InAlGa2As4 (space group Amm2) by WC => mixing energy relative to InAl3As4 and InGa3As4 in the Amm2 structure 3.172 meV atom⁻¹